* gas-phase electron-impact dissociative ionization MoFCl4 + e⁻ → Cl⁺ + MoFCl3 + 2e⁻: B2GP-PLYP-D3(BJ)//ωB97X-D3(BJ) (remark: not checked against measurements) thermodynamic threshold (T = 0 K) 15.09 eV
* vacant Si site on the (11-20) surface of R-3m-phase CaSi2 with mixed Ca/Si termination, top atoms shifted to the lowest form found in the cut's own cell: GGA-PBEsol (remark: not checked against measurements; may include the magnetism of the slab's underside; this form of the face wouldn't be stable in equilibrium) effective formation energy at 300 °C relative to the stoichiometric bulk crystal 0.22 eV